First-principles data

Task: estimate the HSE06 hybrid DFT result for the Irᵢ defect in GaAs (charge +2, spin 1/2, about Cs symmetry, nucleus: Ir with 4 As at 2.42 to 2.46 Å and 1 Ga at 2.43 Å, part of the defect and with the most spin) (remark: transition-metal guests' couplings missed their lab check; much of the isotropic part may be the PAW potential's error; the PAW potential made test molecules' isotropic parts too large; the orbital term is left out, and may be large; the isotropic part lacks core polarization; in a test radical the isotropic part was over 25% off the all-electron value).
Answer: principal ¹⁹³Ir hyperfine value (smallest in size) 2.91 MHz, principal ¹⁹³Ir hyperfine value (middle in size) -44.6 MHz and principal ¹⁹³Ir hyperfine value (largest in size) -60.4 MHz